First-principles data

- diamond-cubic carbon [Fd-3m, No. 227], interstitial O (O_i) diffusion, q = 0: DFT-HSE06 migration barrier for 3D diffusion 3.14 eV
- T-yttrium tantalate [I41/a, No. 88], O vacancy defect (v_O), in the growth that favours it most: r2SCAN with HSE06 band edges (remark: further charges may be stable) defect formation energy with EF halfway between the VBM and CBM 0.45 eV
- Ba3F10Hf [Cmcm, No. 63], F vacancy defect (v_F), site 8f at 0 0.4 0.04, in the growth that favours it most: r2SCAN with HSE06 band edges formation energy at the VBM for charge state +1 -6.42 eV, formation energy at the VBM for charge state 0 1.11 eV, formation energy at the VBM for charge state -1 9.57 eV
- chalcopyrite AsGa2P, O at the As position (O_As): DFT-HSE06 ε(1+/1-) − Ev 1.20 eV, Ec − ε(1+/1-) 0.86 eV
- niobium gallium carbide (01-12) [R3m, No. 160], Nb termination above C, Nb and Ga: DFT-r2SCAN work function Φ 3.6 eV
- lanthanum diphosphide (010) [Cc, No. 9], La2P termination above 2 P, from the bulk band edges: DFT-HSE06 IP 3.5 eV
- C4NTi5 (010) [Immm, No. 71], C4NTi5 termination above C4NTi5: DFT-r2SCAN surface formation energy 1.6 J/m²
- Al2CaS2Se2 (001) [Cccm, No. 66], a half-occupied layer of Ca termination above Se, from the bulk band edges: DFT-r2SCAN IP 5.0 eV
- Ba8IrO2 [C2/m], (110) surface, ending in Ba over Ba and O: r2SCAN+rVV10 surface relaxation Δz of the outer Ba atoms (relative to the slab center, outward positive) -0.03 Å
- Al3RuSn2Y3 [P-62m, No. 189], neutral Al vacancy defect (v_Al), Al-rich: DFT-r2SCAN formation energy 2.2 eV
- Ba6Sc2Al4O15 [P2/c], Al on Sc's site: DD-RSH-CAM (remark: further charges may be stable) ε(2+/1+) − Ev 1.66 eV, Ec − ε(2+/1+) 5.25 eV, ε(1+/0) − Ev 2.08 eV, Ec − ε(1+/0) 4.83 eV, ε(0/2-) − Ev 6.17 eV, Ec − ε(0/2-) 0.74 eV
- Ni2Ge [P63/mmc], (10-10) surface, ending in half a plane of Ni over NiGe: DFT-r2SCAN isotropic surface stress f (tensile positive) 3.0 N/m